Crystal  Symmetry  System  Functional  Remark  Result
InGaSb2  P-4m2  neutral Ga vacancy (site 1 of 2), 24-atom cell  DFT-PBE  -  mean outward relaxation of the nearest neighbours around the defect -0.240 Å; maximum host-atom displacement 0.307 Å
PtNiSi2  Pm  neutral Pt vacancy (site 3 of 3), 24-atom cell  DFT-r2SCAN  -  mean outward relaxation of the nearest neighbours around the defect -0.093 Å; maximum host-atom displacement 0.140 Å
A15 Zr3Hg  -  V_Zr[0], 32 atoms per supercell  DFT-PBEsol  -  mean outward relaxation of the nearest neighbours around the defect -0.028 Å; maximum host-atom displacement 0.222 Å
triclinic ordered BiSbSe1.5Te1.5  P1, #1  Te_Se[0] (next to 1 Bi and 2 Sb), 30 atoms per supercell  PBE+D3(BJ)  -  mean outward relaxation of the nearest neighbours around the defect 0.070 Å; maximum host-atom displacement 0.085 Å
monoclinic Pt2Te3  C2/m, #12  Te_Pt[0] (next to 3 Pt and 3 Te), 30 atoms per supercell  PBE+D3(BJ)  -  mean outward relaxation of the nearest neighbours around the defect 0.180 Å; maximum host-atom displacement 0.304 Å
LiCo2  P63/mmc  neutral Co vacancy (site 1 of 2), 36-atom cell  DFT-PBEsol  -  mean outward relaxation of the nearest neighbours around the defect -0.052 Å; maximum host-atom displacement 0.053 Å
tetragonal ordered In0.5Ga0.25Al0.25N  I-4, #82  In_Ga[0], 32 atoms per supercell  DFT-PBEsol  -  mean outward relaxation of the nearest neighbours around the defect 0.159 Å; maximum host-atom displacement 0.162 Å
cubic Zr3SiO8  P-43m, #215  V_Si[0], 48 atoms per supercell  DFT-r2SCAN  -  mean outward relaxation of the nearest neighbours around the defect 0.294 Å; maximum host-atom displacement 0.294 Å
CaMgAsBr  Pmm2  neutral As vacancy, 32-atom cell  DFT-PBE  -  mean outward relaxation of the nearest neighbours around the defect -0.295 Å; maximum host-atom displacement 0.373 Å
rhombohedral BeGePAs  R3m, #160  V_Be[0], 28 atoms per supercell  DFT-PBEsol  -  mean outward relaxation of the nearest neighbours around the defect -0.180 Å; maximum host-atom displacement 0.181 Å
rhombohedral Sn3PtS7Se  R3m, #160  V_S[0] (site 3 of 3), 24 atoms per supercell  DFT-r2SCAN  -  mean outward relaxation of the nearest neighbours around the defect 0.063 Å; maximum host-atom displacement 0.611 Å
MnFe2Al  Immm  neutral Al vacancy, under +0.75% of biaxial strain in the (100) plane ({110} on the underlying cubic axes), 32-atom cell  DFT-PBEsol  -  mean outward relaxation of the nearest neighbours around the defect -0.099 Å; maximum host-atom displacement 0.105 Å
hexagonal TaMoS2Se2  P-6m2, #187  V_Se[0], 24 atoms per supercell  r²SCAN+D3(BJ)  -  mean outward relaxation of the nearest neighbours around the defect -0.043 Å; maximum host-atom displacement 0.061 Å
PbSnZnSe3  P3m1  neutral Pb vacancy, 24-atom cell  rev-vdW-DF2  doubtful: the cells may differ in a second way, such as a distortion that only some of them made, so their differences needn't come from the stated change  mean outward relaxation of the nearest neighbours around the defect 0.095 Å; maximum host-atom displacement 0.747 Å
tetragonal TiSnS4  I-4, #82  V_Sn[0], 30 atoms per supercell  DFT (LDA)  -  mean outward relaxation of the nearest neighbours around the defect -0.893 Å; maximum host-atom displacement 1.242 Å
monoclinic ordered Sc0.5Al0.5BN2  Pm, #6  V_Al[0], 32 atoms per supercell  DFT-PBEsol  -  mean outward relaxation of the nearest neighbours around the defect 0.234 Å; maximum host-atom displacement 0.414 Å
TaNiSi  F-43m  neutral Si vacancy, 24-atom cell  DFT-PBEsol  -  mean outward relaxation of the nearest neighbours around the defect 0.085 Å; maximum host-atom displacement 0.117 Å
hexagonal GST-147  P-3m1, #164  V_Te[0] (site 3 of 4), 36 atoms per supercell  DFT-PBE  -  mean outward relaxation of the nearest neighbours around the defect -0.104 Å; maximum host-atom displacement 0.126 Å
rhombohedral InBP2  R3m, #160  V_B[0], 28 atoms per supercell  DFT-r2SCAN  -  mean outward relaxation of the nearest neighbours around the defect -0.281 Å; maximum host-atom displacement 1.887 Å
trigonal ordered MoS0.5Te1.5  P3m1, #156  V_Te[0] (site 2 of 3), 24 atoms per supercell  rVV10  -  mean outward relaxation of the nearest neighbours around the defect -0.103 Å; maximum host-atom displacement 0.127 Å
cubic ordered Sn0.125Si0.375Ge0.5  P-43m, #215  V_Sn[0], 32 atoms per supercell  DFT-r2SCAN  -  mean outward relaxation of the nearest neighbours around the defect -0.259 Å; maximum host-atom displacement 0.259 Å
rhombohedral CuAg7O4  R-3m, #166  V_Ag[0] (site 3 of 3), 24 atoms per supercell  DFT-PBEsol  -  mean outward relaxation of the nearest neighbours around the defect -0.225 Å; maximum host-atom displacement 0.225 Å
Si5C3  Pm  neutral Si vacancy (site 3 of 5), 32-atom cell  DFT-PBEsol  doubtful: a label or description may not fit the structure that was computed  mean outward relaxation of the nearest neighbours around the defect 0.238 Å
trigonal Ge2As2Te5  P-3m1, #164  V_As[0], 36 atoms per supercell  rVV10  -  mean outward relaxation of the nearest neighbours around the defect -0.015 Å; maximum host-atom displacement 0.343 Å